Computed values

* Nb2CN in P4/mmm, +4.5% shear strain between [001] and [110]: PET-OMat-S (machine-learned potential) strain energy per atom 6.879 meV per atom, tangential stress 4.364 GPa